Computed values

Calculations on Al7As3Sb4 (space group R3m) with DFT-r2SCAN yield a lattice constant a of 4.219 Å and a lattice constant c of 72.40 Å. Calculations on Y7Co2Te2 (space group Imm2) with DFT-PBEsol yield a volume of 25 Å³/atom. Calculations on Mn5Si3-type Y5Si3 with HSEsol yield a density of states within about 0.4 eV of the Fermi level of 0.449 states/eV per atom. Calculations on Ta3Mo (space group P21/m) with r2SCAN+D3(BJ)+SOC yield a density of states within about 0.2 eV of the Fermi level of 0.881 states/eV per atom.